At the r2SCAN level, Co at the Σ11 (332)[1-10] symmetric tilt grain boundary in fcc Cu (substituting for Cu 0.7 Å from the boundary plane, one solute atom per 1.20 nm²) (remark: this method missed its lab check) shows an impurity segregation energy with respect to the substitutional position in bulk Cu (negative = attractive) of 0.01 eV.